DFT results

Calculations on Mg on In's site next to N on O's site in bixbyite In2O3 [Ia-3] (in its lowest form at each charge) with DD-r²SCAN (remark: not checked against measurements) yield a charge-state transition level (+2/+1) referenced to the VBM of 2.39 eV, a pressure derivative of the (+2/+1) level position above the valence-band maximum of -28 meV/GPa and a d(E_C − E_T)/dp, +2/+1 level of 64 meV/GPa.
With DD-RSH-CAM + a hydrogenic model with r²SCAN's band mass, we obtain for H on Se's site in rhombohedral Bi2Se3 [R-3m] (on the 6c site with 3 Bi neighbours at a mean 2.85 Å) (remark: spin-orbit coupling matters here, and is left out; this method missed its lab check) a charge-state transition level (+1/0) referenced to the VBM of 0.75 eV and a charge-state transition level (+1/0) under the CBM of 0.00 eV.
With HSE06, we obtain for Re-for-Sn substitution in a freestanding 1T-phase SnS₂ monolayer (remark: such values missed their lab check) a charge-state transition level (+1/0) referenced to the VBM of 0.34 eV, a charge-state transition level (+1/0) under the CBM of 2.19 eV, a CTL (+1/0) w.r.t. vacuum of -7.11 eV, a charge-state transition level (0/−1) referenced to the VBM of 2.05 eV, a charge-state transition level (0/−1) under the CBM of 0.48 eV and a CTL (0/-1) w.r.t. vacuum of -5.40 eV.
With HISS, we obtain for Os_{Mg} in magnesium oxide (total magnetic moment 2 μB for q = +2 and 1 μB for q = +1) (remark: this method missed its lab check) a charge-state transition level (+2/+1) referenced to the VBM of 3.04 eV and a charge-state transition level (+2/+1) under the CBM of 4.77 eV.
Calculations on interstitial Pt in rutile MgF2 [P42/mnm] with DD-RSH-CAM (remark: a lower state may be missing; spin-orbit coupling matters here, and is left out; less sure for a partly filled d or f shell; the carriers may be the host's own; a charge may not be stable; the host's gap may be too wide; this method missed its lab check) yield a charge-state transition level (+4/+3) referenced to the VBM of 4.07 eV and a charge-state transition level (+4/+3) under the CBM of 10.14 eV.
Calculations on interstitial Au in stibnite Sb2S3 [Pnma] with DD-RSH-CAM (remark: a lower state may be missing; spin-orbit coupling matters here, and is left out; less sure for a partly filled d or f shell; this method missed its lab check) yield a charge-state transition level (+1/−1) referenced to the VBM of 1.27 eV and a charge-state transition level (+1/−1) under the CBM of 0.54 eV.
Calculations on Li_{Si} in zirconium silicate [I4₁/amd] with HSE06 (remark: not converged with the cell's size; the carriers may be the host's own; a charge may not be stable; the host's gap may be too narrow) yield a charge-state transition level (+3/+2) referenced to the VBM of 0.42 eV and a charge-state transition level (+3/+2) under the CBM of 6.04 eV.
With DD-RSH-CAM, we obtain for Nᵢ in Ga₃AlP₄ [P-43m] (chemically ordered alloy) (remark: a lower state may be missing; a charge may not be stable; this method missed its lab check) a charge-state transition level (+2/+1) referenced to the VBM of 0.21 eV, a charge-state transition level (+2/+1) under the CBM of 2.17 eV, a charge-state transition level (+1/0) referenced to the VBM of 0.41 eV and a charge-state transition level (+1/0) under the CBM of 1.97 eV.